DFT results

DFT (r2SCAN) run on melt-quenched amorphous InGaZnO4 (quench rate 270 K/ps), Zn atom (bonded to 4 O; 2.57 Å from the defect) at interstitial H (charge -1; as H on metal; nearest metals Zn at 1.7 Å, In at 1.9 Å, Zn at 2.6 Å, Ga at 2.8 Å and Ga at 3.0 Å) (remark: such values missed their lab check; a learned potential made the glass; usually not the lowest form at this charge; the sign means little, as η is near 1) finished: C_Q(⁶⁷Zn) = 16.2 MHz, quadrupole asymmetry parameter η = 0.92
LAK on r²SCAN geometries run on a-InGaZnO (In:Ga:Zn = 2:1:1), Zn atom (bonded to 4 O; 3.99 Å from the defect) at interstitial H (charge -1; as a hydroxyl; nearest metals In at 2.6 Å, Zn at 2.6 Å, In at 2.6 Å, In at 2.6 Å and Zn at 2.7 Å) (remark: such values missed their lab check; a learned potential made the glass; it may ionize in a larger cell; metals trap two of the electrons, and in HSE06 such forms are almost never as stable as charge +1) finished: C_Q(⁶⁷Zn) = 25.8 MHz
hybrid DFT (HSE06) run on monoclinic HfO2 (space group P21/c), Al on Hf's site next to interstitial H, charge +1, spin 1/2, about C1 symmetry, nucleus: O with 1 Al at 1.99 Å and 3 Hf at 2.21 to 2.61 Å, 2.47 Å from the atom with the most spin (remark: a lower, rearranged state exists) finished: net p-electron spin within the atom's projector augmented-wave sphere = 0.100 electrons
r²SCAN+rVV10 run on bare Ru(0001), tetrakis(tert-butoxo)hafnium adsorbed on a full inhibitor layer of acetic acid (bound by AcOH → C2H3O2* + ½ H2; 7.6 per nm²), 1.57 nm² cell (remark: not checked against measurements) finished: molecular E_ads, negative for exothermic adsorption = -0.75 eV
RPBE ΔSCF on r²SCAN+rVV10 geometries run on clean C54-TiSi2(001), C atom (bonded to 2 H, N and C; one of 4 alike) of intact adsorbed SiH2(NEt2)2, coverage 0.64 per nm² (remark: not checked against measurements; the thin slab distorts; the surface is metastable, as it has a lower form; partly dissociated, with a bond stretched by over 18%) finished: core-level C 1s binding-energy shift (relative to C bonded to 2 H, N and C in gaseous SiH2(NEt2)2, after adding the adsorbate-free surface's work function) = -1.84 eV
r²SCAN+rVV10 run on hydroxylated β-Ga2O3(010) (starting terminal/bridging OH = 5.8/5.8 nm⁻²) with F substituting for OH at a coverage of 2.9 F nm⁻², removal of one surface atom as GaF3(g), 1.37 nm² cell (remark: not checked against measurements; an upper bound) finished: energy cost of removal at the easiest site found, with any ligands abstracted from the surface = 6.69 eV
ωB97M-V//ωB97X-D3(BJ) run on gas-phase dissociation SiCpF2 → SiF2 + Cp (remark: not checked against measurements) finished: bond dissociation energy at 0 K = 0.82 eV
PBEsol on r²SCAN+rVV10 geometries run on Mg in place of Zn at the 180° domain wall on (21-30) in wurtzite ZnO, an IDB* with a kink every 2½ cells, whose step moves those kinks, charge 0, one defect per 89 Å² of wall (remark: not checked against measurements) finished: defect–wall interaction energy, with attraction counted as positive = 0.013 eV, magnitude of the defect energy difference between the two domains = 0.001 eV
DFT (r2SCAN) run on 4H-SiC (space group P63mc), interstitial Ta, net spin 0 μB at charge +1 and 1 μB at charge 0 (remark: a lower electronic state was found; such values missed their lab check) finished: Franck–Condon relaxation energy in charge state +1 after a vertical transition from charge state 0 = 0.57 eV, Huang–Rhys S of the final charge state +1 after a vertical transition at the geometry of charge state 0 = 21, energy of the effective phonon mode at charge +1, 1D configuration coordinate for the +1/0 transition = 23 meV, Franck–Condon relaxation energy in charge state 0 after a vertical transition from charge state +1 = 0.43 eV, Huang–Rhys S of the final charge state 0 after a vertical transition at the geometry of charge state +1 = 11, energy of the effective phonon mode at charge 0, 1D configuration coordinate for the +1/0 transition = 33 meV
DFT (r2SCAN) run on gallium mononitride, N-N pair (N_{i}–N_{i}), charge 0 (remark: such values missed their lab check) finished: N 1s binding energy shift from the defect-free crystal in the initial-state approximation, for one atom 0.6 Å from the defect centre (lower value of 2 site types at this distance) = 0.49 eV, initial-state ΔEB(N 1s) w.r.t. perfect crystal (one atom at r = 0.6 Å from defect center, higher-valued of 2 site types at this r) = 3.21 eV, initial-state N 1s core-level binding energy shift relative to the pristine crystal for an atom 1.7 Å from the defect center = 0.23 eV, initial-state N 1s core-level binding energy shift relative to the pristine crystal for an atom 2.5 Å from the defect center = -0.51 eV, N 1s binding energy shift from the defect-free crystal in the initial-state approximation, for one atom 2.6 Å from the defect centre (lower value of 2 site types at this distance) = -0.36 eV, initial-state ΔEB(N 1s) w.r.t. perfect crystal (one atom at r = 2.6 Å from defect center, higher-valued of 2 site types at this r) = 0.13 eV
DFT (r2SCAN) run on In-Zn-O in the amorphous phase (In:Zn at. ratio 1:2), In atom (bonded to 5 O; 3.56 Å from the defect) at interstitial H (charge -1; as H on metal; nearest metals Zn at 1.7 Å, Zn at 1.7 Å, Zn at 1.8 Å, Zn at 2.8 Å and In at 3.2 Å) (remark: such values missed their lab check, which had only other elements; a learned potential made the glass; it may ionize in a larger cell; usually not the lowest form at this charge) finished: C_Q(¹¹⁵In) = 133 MHz, quadrupole asymmetry parameter η = 0.56
r²SCAN-D4//ωB97X-D3(BJ) run on gas-phase dissociative electron attachment e⁻ + BBr3(py) → BBr2(py)⁻ + Br, py: pyridine (remark: not checked against measurements) finished: Eth (thermochemical, 0 K) = 1.96 eV